With r²SCAN+rVV10, we obtain for the reaction O-SiMe3* + H → O-SiMe2(CH2)* + H2 (hydrogen abstraction by a radical; following O-H* + SiMe3(NMe2) → O-SiMe3* + HNMe2; the grafted Si is bonded to one O of the surface) on α-cristobalite SiO2(101) with 4.9 single silanols per nm² (1.63 nm² cell) a H-H distance at the transition state (a bond that the reaction forms) of 0.94 Å, a C-H distance at the transition state (a bond that the reaction breaks) of 1.35 Å and a lower bound on the transition state's imaginary frequency of 1186 cm-1.
With r²SCAN+rVV10, we obtain for the reaction H* + H* → H2(g) (recombinative desorption) at neighbouring atoms of two dimers in one row (Si-H and Si-H) on H-covered Si0.5Ge0.5(001)-2×1, strained to the lattice of Si (−2.0%) (2.36 nm² cell) (remark: one random arrangement of the alloy) a H-H distance at the transition state (a bond that the reaction forms) of 0.78 Å, a Si-H distance at the transition state (a bond that the reaction breaks, shorter of two) of 2.35 Å, a Si-H distance at the transition state (a bond that the reaction breaks, longer of two) of 2.39 Å and a lower bound on the transition state's imaginary frequency of 248 cm-1.